At the LAK level, orthorhombic ordered Sc0.2Al0.8N [Immm, no. 71] (-3.6% isotropic strain within the (001) plane) shows a volume of 8 Å³ per atom.
According to PBEsol, orthorhombic Rb-Au-Bi compound Rb2AuBi [Cmcm, no. 63] has a volume of 38 Å³ per atom.